Calculated properties

Cu₈Se(100) surface in I4/mmm, 7.8 Å thick film by HSE06 (remark: doubtful: it includes the strain energy of another functional's geometry) => surface energy 1.01 J/m²